First-principles data

Q: What does r²SCAN give for F as an interstitial at the interface of NiGe(010) on Ge(001) (1.55×10¹⁴ per cm²) (remark: another sort of site lies lower; the Fermi level reaches a band edge; a lone dopant may differ; an idealized interface; this method failed its lab check)?
A: The electron Schottky barrier height is 0.21 eV and the p-type Schottky barrier height is 0.15 eV.

Q: What does r2SCAN+rVV10 give for trigonal GaPO4 (10-10) on a hexagonal BaNiO3 (10-10) substrate?
A: The W_sep is 0.96 J/m^2, the shortest nearest-neighbour distance across the interface is 1.83 Å and the interfacial dipole is 5.11 eV.

Q: What does HSE06 give for Te in place of Ge or Si at the interface of Ge on Si(001) (1.69×10¹⁴ per cm²)?
A: The energy of segregation from the silicon interior to the interface is 0.01 eV, the energy of segregation from the germanium interior to the interface is -0.09 eV and the partitioning energy (bulk Ge minus bulk Si) is 0.11 eV.

Task: estimate the r2SCAN+rVV10 with HSE06 band edges result for Cmcm ScGe2(010) on Pnma CaH2(011) (remark: this method failed a lab check: a barrier's change between two metals on one substrate).
Answer: n-type Schottky barrier 0.61 eV and p-type Schottky barrier 3.51 eV

Q: What does r2SCAN+rVV10 give for tetragonal HgCdTe2 (100) [zincblende (110)] on a tetragonal SrTiN2 (001) substrate?
A: The W_sep is 0.43 J/m^2, the shortest nearest-neighbour distance across the interface is 2.21 Å and the interfacial dipole is 1.43 eV.

Task: estimate the r2SCAN+rVV10 with HSE06 band edges result for a tetragonal CdZnTe2 (100) [zincblende (110)]/tetragonal HgCdTe2 (112) [zincblende (110)] heterostructure, coincidence cell 4 (remark: not checked against measurements).
Answer: valence-band offset (CdZnTe2 minus HgCdTe2) -0.13 eV and conduction-band offset (CdZnTe2 minus HgCdTe2) 0.96 eV

Q: What does HSE06 give for Sb in place of Si at the interface of CoSi2(110) on Si(110) (1.59×10¹⁴ per cm²) (remark: an idealized interface; the same calculation in r2SCAN failed its lab check)?
A: The ΔSBH for electrons (doped − undoped) is -0.16 eV.

Q: What does r2SCAN+rVV10 give for Fd-3m YIr2(110) on I-42d ZnSnSb2(110)?
A: The shortest nearest-neighbour distance across the interface is 2.52 Å and the interfacial dipole is 0.28 eV.

Task: estimate the r2SCAN+rVV10 with dielectric-dependent hybrid r2SCAN band edges result for a cubic ZnSe (110)/tetragonal CuGaSe2 (110) heterostructure (remark: this method missed its lab check).
Answer: conduction-band offset (ZnSe minus CuGaSe2) 0.41 eV

Task: estimate the a dielectric-dependent hybrid + spin-orbit coupling result for the β-(In0.25Ga0.75)2O3/β-AlIn0.5Ga0.5O3 heterojunction on β-(In0.25Ga0.75)2O3(010).
Answer: conduction-band offset (β-AlIn0.5Ga0.5O3 minus β-(In0.25Ga0.75)2O3) 0.544 eV, calculated energy gap of β-(In0.25Ga0.75)2O3 4.401 eV and calculated energy gap of β-AlIn0.5Ga0.5O3 5.004 eV

Task: estimate the r2SCAN+rVV10 result for hexagonal La (0001) on a trigonal Cs2PtC2 (10-10) substrate (remark: this method failed a lab check: work of separation).
Answer: W_sep 0.27 J/m^2

Task: estimate the r2SCAN+rVV10 result for two-layer CoBr2.
Answer: work of separation W_sep 0.214 J/m^2, shear stiffness 10.3 GPa/nm and spacing between the closest atomic planes of the two layers 3.254 Å